(110)-oriented Ta4WRu surface (space group P4/mmm), 6.8 Å thin film by optB88-vdW (remark: doubtful: it includes the strain energy of another functional's geometry) → surface formation energy 3.07 J/m2
IrZnGa4 (space group I4/mcm), neutral Zn-on-Ga antisite, 24-atom cell, from the pure elements by TM (remark: doubtful: it includes the strain energy of another functional's geometry) → ΔEf 0.48 eV